DFT results

MnB (manganese monoboride) (I41/amd) was studied in SOGGA, where its net spin moment of the cell equals 27.91 μB and its largest spin moment on one atom equals 1.825 μB.

Rb2AgCrCl6 (P1) was studied in DFT-PBEsol, where its net spin moment of the cell equals 9 μB and its largest spin moment on one atom equals 2.768 μB.

Cr substituting for Si (site 3 of 3) in delta-strontium metasilicate (sublattice concentration 1/6) was studied in AM05+U, where its net spin moment of the cell equals 2 μB and its largest spin moment on one atom equals 1.937 μB.

Within r2SCAN+rVV10, Re substituting for Sc in thortveitite (Sc2Si2O7) (C2/m) (1 in 8) is found to have a net spin moment of the cell of 2 μB and a largest spin moment on one atom of 1.253 μB.

A neutral Ta vacancy in AlZrTaO6 (P42nm) (36-atom simulation cell) was studied in DFT-PBEsol (remark: doubtful: the moment doesn't fit the electron count, so bands are partly filled on this k-mesh), where its net spin moment of the cell equals 4.866 μB and its largest spin moment on one atom equals 0.905 μB.

Within r2SCAN+rVV10, a neutral In vacancy (site 6 of 7) in ordered In0.875Al0.125P0.75As0.25 (R3m) (48-atom simulation cell) (remark: doubtful: the moment doesn't fit the electron count, so bands are partly filled on this k-mesh) is found to have a net spin moment of the cell of 0.556 μB and a largest spin moment on one atom of 0.109 μB.

Pb substituting for In (site 1 of 2) in In2Al5As7 (R3m) (sublattice concentration 1/6) was studied in mBEEF (remark: doubtful), where its net spin moment of the cell equals 0.250 μB and its largest spin moment on one atom equals 0.038 μB.

Ni substituting for Ge in hexagonal GeSb4Te7 (P-3m1) (1 in 4) was studied in DFT (r2SCAN), where its net spin moment of the cell equals 2 μB and its largest spin moment on one atom equals 1.206 μB.

Cd substituting for Si in beta-dimagnesium silicate (sublattice concentration 1/8) was studied in r2SCAN+rVV10 (remark: doubtful: the cell isn't fully relaxed), where its net spin moment of the cell equals 2 μB and its largest spin moment on one atom equals 0.452 μB.

Within DFT-PBEsol, N substituting for O (site 1 of 4) in MoInO4 (P21/c) (1 in 32) is found to have a net spin moment of the cell of 7 μB and a largest spin moment on one atom of 0.606 μB.

A neutral Mg vacancy in Mg2Cd3ZnTe6 (P-4m2) (24-atom cell) was studied in DFT-PBEsol (remark: doubtful), where its net spin moment of the cell equals 0.416 μB and its largest spin moment on one atom equals 0.060 μB.

Fe substituting for Mo in TiTaMoRh (F-43m) (1 in 8) was studied in TASK (remark: doubtful), where its net spin moment of the cell equals 1.939 μB and its largest spin moment on one atom equals 2.477 μB.

Co substituting for Au in auricupride (AuCu3) (sublattice concentration 1/8) was studied in GAM (remark: doubtful), where its net spin moment of the cell equals 1.766 μB.

In substituting for Se in CaSeO3 (calcium selenite) (P21/c) (sublattice concentration 1/8) was studied in DFT (r2SCAN), where its net spin moment of the cell equals 1 μB and its largest spin moment on one atom equals 0.389 μB.

Within MVS, As substituting for S (site 6 of 6) in HfTiPtS6 (P3m1) (sublattice concentration 1/24) (remark: doubtful: the moment doesn't fit the electron count, so bands are partly filled on this k-mesh) is found to have a net spin moment of the cell of 0.750 μB and a largest spin moment on one atom of 0.156 μB.

Ge substituting for Ga in Ga2Al4AsSb5 (Pmm2) (sublattice concentration 1/8) was studied in hybrid DFT (HSE06) (remark: doubtful), where its net spin moment of the cell equals 0.250 μB and its largest spin moment on one atom equals 0.032 μB.